DFT results

[PBEsol] TiVWN3 (P-6): bulk modulus = 352 GPa
[MACE-MPA-0 (machine-learned potential)] LiInS2 (R-3m): bulk modulus = 54 GPa
[PBEsol] Cd3MgS3Se (R3m): bulk modulus = 58 GPa
[r²SCAN+D3(BJ)] PtSnTe3S (P3m1): bulk modulus = 40 GPa
[HSE06] Be2CdZnSe2S2 (C2): bulk modulus = 73 GPa
[MACE-MPA-0 (machine-learned potential)] LaIr2Zn2B (P4/mmm): bulk modulus = 143 GPa
[PBEsol] ZnAlBTe4 (I-4): bulk modulus = 41 GPa
[PBEsol] La2Rh2Ag (P2/m) (remark: doubtful: it relaxed to a cell whose proportions differ from the given one's by over 8%): bulk modulus = 82 GPa
[LDA] VWMoRu (F-43m): bulk modulus = 302 GPa
[PBEsol] antiperovskite Sr3SnO: bulk modulus = 49 GPa
[MACE-MPA-0 (machine-learned potential)] ZnB2GeO6 (R-3): bulk modulus = 161 GPa
[MACE-MPA-0 (machine-learned potential)] Lu6Pb3O2 (I4/mmm): bulk modulus = 58 GPa
[PET-OMAD-S (machine-learned potential)] TlSiP (R3m): bulk modulus = 61 GPa
[WC] CuGePTe (R3m): bulk modulus = 69 GPa
[PBEsol] Cd3Pt4Li (I4/mmm): bulk modulus = 155 GPa
[MACE-MPA-0 (machine-learned potential)] BaSrGe2O6 (Fm-3m): bulk modulus = 162 GPa